{"formula": "Co3GaGe2", "sg": "P6/mmm", "case": "(20-21) surface", "xc": "r2SCAN", "E_vac − EF [eV]": 4.64}
{"formula": "InTi4N3", "sg": "P63/mmc", "case": "(10-12) surface", "xc": "r2SCAN", "E_vac − EF [eV]": 3.28}
{"formula": "pyrochlore neodymium iridate(331)", "xc": "r2SCAN", "specific surface energy [J m⁻²]": 1.42}
{"formula": "GaPO4 (gallium phosphate)", "sg": "C2221", "case": "(101) surface", "xc": "r2SCAN", "remark": "perhaps lowered by a distortion", "specific surface energy [J m⁻²]": 0.94}
{"formula": "ZrRu3C(110)", "sg": "Pm-3m", "xc": "r2SCAN", "E_vac − EF [eV]": 4.32}
{"formula": "fluorite-type AuGa2(111)", "xc": "r2SCAN", "E_vac − EF [eV]": 4.37}
{"formula": "CaTaO4", "sg": "P-1", "xc": "HSE06", "calculated electronic band gap [eV]": 5.28}
{"formula": "Sn5Se6", "sg": "C2/m", "xc": "r²SCAN+rVV10", "net magnetic moment μ [μB/atom]": 0.00}
{"formula": "Mg3Pt2Al", "sg": "Fd-3m", "xc": "r2SCAN", "bulk elastic modulus [GPa]": 109}
{"formula": "La2MoN3", "sg": "Immm", "xc": "linear response in LDA", "max. Stoner factor": 0.48}
{"formula": "Mn5Co6Al(010)", "sg": "Cmmm", "xc": "r2SCAN", "E_ads(F) from r2SCAN [eV]": -1.355}
{"formula": "MgZnSn2As4", "sg": "I-4", "xc": "HSEsol", "calculated Eg (direct) [eV]": 0.95, "crystallographic density Dx [g/cm³]": 5.03, "energy relative to competing phases [meV per atom]": 7}
{"formula": "Sr2MnMoO6", "sg": "P21/c", "xc": "r2SCAN", "net magnetic moment μ [μB/atom]": 0.00}
{"formula": "CuAu-ordered GaSb0.5As0.5", "sg": "P-4m2", "xc": "r²SCAN+rVV10, quasi-harmonic to first order", "average linear CTE at 300 K (r2SCAN) [ppm/°C]": 6.5, "mean linear CTE (300–1000 K, r2SCAN) [ppm/°C]": 7.0, "average Grüneisen parameter at 300 K (r2SCAN)": 0.80, "αV BT (300 K, r²SCAN) [MPa/K]": 1.23}
{"formula": "Sn5S7(20-1)", "sg": "C2/m", "xc": "r²SCAN+rVV10", "specific surface energy [J m⁻²]": 0.27}
{"formula": "V12Al3C8", "sg": "P63/mcm", "xc": "r2SCAN", "surface energy γ of the lowest-energy face in its most stable termination at the carbon-rich limit [J m⁻²]": 1.64, "electron work function for the energetically most favorable surface orientation and termination in the carbon-rich limit [eV]": 4.22}